Calculated properties

Q: What does PET-OMAD-S (machine-learned potential) give for Ag2Cu3InSn2 (Pm) (at p = 4.5 GPa)?
A: The mean atomic volume is 16.7 Å³ per atom.